Calculated properties

1. AgCuInGaSe₄ (I4̄), In-site Hg, site fraction 1/4: DFT-HSE06 (remark: doubtful: it includes the strain energy of another functional's geometry) ΔE_sub 1.8 eV
2. La2Ir4InGa3 (P-4m2): PET-OMat-S (machine-learned potential) Voigt–Reuss–Hill shear modulus 25.35 GPa, polycrystalline Young's modulus (Hill) 71.22 GPa, elastic constant C11 162.5 GPa, elastic constant C12 97.82 GPa, elastic constant C13 108.4 GPa, elastic constant C33 170.3 GPa
3. (100)-oriented CoNi₄Al₅ surface (C2/m), 11.7 Å thick film: r2SCAN+rVV10 specific surface energy 2.4 J m⁻²
4. InAlB2P4 (Pmm2): DFT-r2SCAN computed largest eigenvalue gap in the neighborhood of the Fermi level 0.676 eV, computed gap between the highest occupied and lowest unoccupied levels 0.676 eV
5. ordered Mg₀.₂₅Zn₀.₇₅S₀.₈₇₅Se₀.₁₂₅ (Cm), neutral Mg vacancy (site 1 of 2), cell size N_atoms = 32: DFT-HSE06 computed largest eigenvalue gap in the neighborhood of the Fermi level 2.472 eV, total spin magnetic moment of the cell 2 μ_B, highest spin moment of any atom 0.425 μ_B
6. (110)-oriented Y₂CuGa surface (P4/mmm), 4.9 Å thick film: mBEEF density of states N(E) averaged over approximately EF ± 0.2 eV 1.189 states/eV per atom
7. V3W5 (P4/mmm), (110) surface, 10.9 Å film: DFT-HSE06 computed band gap 0.0 eV
8. ilmenite MgTiO₃, Mg-site Bi, site fraction 1/8: MVS computed largest eigenvalue gap in the neighborhood of the Fermi level 2.405 eV, computed gap between the highest occupied and lowest unoccupied levels 0.150 eV [experiment: undoped MgTiO3 (geikielite, R-3): band gap = 3.7 eV]
9. SrPt₂ZnGe, (100)-oriented slab, approximately 9 Å thick, indexed in the ordered unit cell, with Ir on the outermost Pt sites: DFT-PBEsol (remark: doubtful) density of states N(E) averaged over approximately EF ± 0.2 eV 0.411 states/eV per atom
10. SrTiSn₃ (P6₃/mmc): DFT-PBEsol atomic volume 26 A^3/atom
11. (010)-oriented AgSnInSe₃ surface (Cmcm), 13.4 Å thick film: DFT-r2SCAN specific surface energy 0.2 J m⁻²
12. VNbO4 (C2/c): DFT-PBEsol formation energy from the elements -2.5 eV/atom